DFT results

DFT-r2SCAN gives the (110) surface plane of anatase TiO2 in I41/amd (4.0 Å slab) a surface energy of 1.74 J/m². Measurements on TiO2 (anatase, I41/amd) find a mean surface energy of 0.7 J/m². DFT-PBEsol gives the (001) surface plane of GaNiYb in Pnma (14.7 Å slab) a surface energy of 1.49 J/m². vdW-DF3-opt2 predicts that the (10-10) surface plane of FeSc6Se2 in P-62m (12.7 Å slab) (remark: doubtful: it includes the strain energy of another functional's geometry) has a surface energy of 0.86 J/m². DFT-PBEsol gives the (110) surface plane of MoTi2Mg in P4/mmm (4.5 Å slab) a surface energy of 1.82 J/m². HSE12 gives the (0001) surface plane of InPd3 in P63/mmc (9.1 Å slab) (remark: doubtful: it includes the strain energy of another functional's geometry) a surface energy of 1.27 J/m². HSE12s gives the (110) surface plane of CrMo4W4 in Fmmm (8.0 Å slab) (remark: doubtful: it includes the strain energy of another functional's geometry) a surface energy of 3.84 J/m². DFT-HSE06 predicts that the (110) surface plane of Mn4MoV5 in P4/mmm (8.1 Å slab) (remark: doubtful: it includes the strain energy of another functional's geometry) has a surface energy of 3.48 J/m². DFT-HSE06 gives the (001) surface plane of FeMnB3 in Cmcm (5.9 Å slab) (remark: doubtful: it includes the strain energy of another functional's geometry) a surface energy of 2.57 J/m². DFT-HSE06 gives the (11-20) surface of Cd3HgTe4 in P3m1 (11.5 Å film) a surface energy of 0.17 J/m². r²SCAN+SOC gives the (110) surface plane of MgCa2Ba in P4mm (8.7 Å slab) (remark: doubtful: it includes the strain energy of another functional's geometry) a surface energy of 0.46 J/m². SG4 gives the (100) surface plane of Y6BS5 in C2/m (9.4 Å slab) (remark: doubtful: it includes the strain energy of another functional's geometry) a surface energy of 1.40 J/m². DFT-PBEsol gives the (111) surface plane of Ga2Ti6O in Fm-3m (18.5 Å slab) a surface energy of 2.41 J/m². DFT-PBEsol predicts that the (100) surface plane of LaBaNO in Pca21 (11.1 Å slab) has a surface energy of 0.63 J/m². PET-OMat-S (machine-learned potential) predicts that the (110) surface of Pd5Cu4 in I4/mmm (11.4 Å film) has a surface energy of 1.50 J/m². r²SCAN+rVV10 gives the (001) surface of PdNi4Cu4 in I4/mmm (7.1 Å film) (remark: doubtful: it includes the strain energy of another functional's geometry) a surface energy of 2.31 J/m². BEEF-vdW predicts that the (100) surface plane of RuMnCaSi2 in I-4m2 (4.0 Å slab) (remark: doubtful: it includes the strain energy of another functional's geometry) has a surface energy of 1.64 J/m². r²SCAN+D3(BJ) gives the (110) surface of Ca3Mg4Sc in P4/mmm (10.7 Å film) a surface energy of 0.84 J/m². DFT-PBEsol predicts that the (010) surface plane of barytocalcite Ba0.5Ca0.5CO3 (7.8 Å slab) has a surface energy of 0.75 J/m². DFT-r2SCAN predicts that the (100) surface of MgHg2Te3 in Cmc21 (6.9 Å film) has a surface energy of 0.13 J/m². PET-OMat-S (machine-learned potential) predicts that the (100) surface plane of Ru2ScP2 in I4/mmm (7.9 Å slab) has a surface energy of 1.91 J/m². DFT-r2SCAN gives the (110) surface plane of Al2Fe3B2 in Cmmm (14.2 Å slab) (remark: doubtful: it includes the strain energy of another functional's geometry) a surface energy of 2.85 J/m². r²SCAN+rVV10+SOC gives the (100) surface plane of PtRuHfSi2 in I-4m2 (7.9 Å slab) (remark: doubtful: it includes the strain energy of another functional's geometry) a surface energy of 2.51 J/m². PET-OMat-S (machine-learned potential) gives the (11-20) surface plane of AuTi4C2As in P-6m2 (4.6 Å slab) a surface energy of 1.98 J/m². r²SCAN+D3(BJ) gives the (10-10) surface plane of Ti6NO in P-31c (8.9 Å slab) (remark: doubtful: it includes the strain energy of another functional's geometry) a surface energy of 2.57 J/m². optB86b-vdW gives the (11-20) surface plane of Ga4InNAs4 in R3m (7.8 Å slab) (remark: doubtful: it includes the strain energy of another functional's geometry) a surface energy of 0.71 J/m². DFT-r2SCAN predicts that the (001) surface of Au4Cu4Sn in I4/m (8.7 Å film) (remark: doubtful: it includes the strain energy of another functional's geometry) has a surface energy of 0.91 J/m². PET-MAD-S 1.6 (machine-learned potential) predicts that the (100) surface of LaZrTe3 in C2/m (12.6 Å film) has a surface energy of 0.30 J/m². DFT-PBEsol gives the (101) surface plane of CsHS in I4/m (12.0 Å slab) a surface energy of 0.17 J/m². DFT-HSE06 gives the (110) surface plane of HgEu in Pm-3m (5.4 Å slab) (remark: doubtful: it includes the strain energy of another functional's geometry) a surface energy of 0.54 J/m². DFT-PBEsol gives the (010) surface plane of Ni6CoFe3 in P21/m (8.0 Å slab) a surface energy of 2.40 J/m². DFT-r2SCAN gives the (110) surface plane of SnCo2Zr2 in Cmmm (3.7 Å slab) a surface energy of 1.88 J/m². rev-vdW-DF2 gives the (11-20) surface plane of AuBa2O2I in R-3m (10.8 Å slab) (remark: doubtful: it includes the strain energy of another functional's geometry) a surface energy of 0.52 J/m².